Simulation summary

- saddle point for the gas-phase RuOF4 + BCl3 → RuOClF3 + BCl2F ligand-exchange reaction, singlet path: ωB97X-D3(BJ) Ru-F distance (breaking bond) 1.94 Å, Ru-F Mayer bond order (breaking bond) 0.54, B-Cl distance (breaking bond) 1.84 Å, B-Cl Mayer bond order (breaking bond) 0.99, Ru-Cl distance (forming bond) 2.74 Å, Ru-Cl Mayer bond order (forming bond) 0.41